Computed values

G₀W₀@r²SCAN run on V3Ir2Pt (space group #123), start: r²SCAN finished: lifetime of electrons at 2 eV by G0W0 = 3.7 fs, inelastic mean free path of electrons at 2 eV by G0W0 = 1.0 nm, lifetime of holes at 2 eV by G0W0 = 6.0 fs, inelastic mean free path of holes at 2 eV by G0W0 = 2.6 nm, inelastic mean free path of electrons at 5 eV by G0W0 = 0.9 nm